According to HSE06, thortveitite (O₇Sc₂Si₂) has a formation enthalpy of -3.34 eV/atom. At the PBE0 level, Al₄S₅Se (P1) shows a polycrystalline transverse sound velocity of 3.071 km s⁻¹ and a θD from elastic constants of 356.4 K. According to PBEsol, BrCsF₂ (R3̄m) (-1.5% biaxial strain in the (0001) plane) has a lowest q = 0 optical phonon frequency ν_opt (minus sign if imaginary) of 68.58 1/cm, a mean electronic dielectric constant ε∞ of 2.793, an orientationally averaged refractive index in the long-wavelength limit of 1.671 and an optical birefringence (extraordinary minus ordinary) of 0.223. According to HISS, CdZn3S2Se2 (Pm) has a lowest q = 0 optical phonon frequency ν_opt (minus sign if imaginary) of 53.15 1/cm.